First-principles data

rhombohedral CrAuS2 (space group R-3m, rhombohedral), under biaxial strain of -1% in the (10-10) plane; DFT-PBEsol; net moment: 0.00 μB per atom